{"formula": "Immm CsS(101) on P3m1 CuScS2(11-20)", "xc": "r2SCAN+rVV10 with HSE06 band edges", "VBO (film − the substrate) [eV]": -1.17, "CBO (film − the substrate) [eV]": -0.316}
{"formula": "P-6m2 TaN(11-20) on I-42d AgAlTe2(101)", "xc": "r2SCAN+rVV10", "minimum atom–atom distance between film and substrate [Å]": 1.90, "interface dipole potential step ΔV [eV]": -0.0370}
{"formula": "Fdd2 TiP2S6(100) on P63mc ZnO(11-20)", "xc": "r2SCAN+rVV10 with HSE06 band edges", "VBO (film − the substrate) [eV]": 0.443, "CBO (film − the substrate) [eV]": 0.247}
{"formula": "Si (100) with a Bi2S3 (100) overlayer, fit 3", "xc": "r2SCAN+rVV10 with HSE06 band edges", "VBO (film − the substrate) [eV]": -0.934, "CBO (film − the substrate) [eV]": -0.423}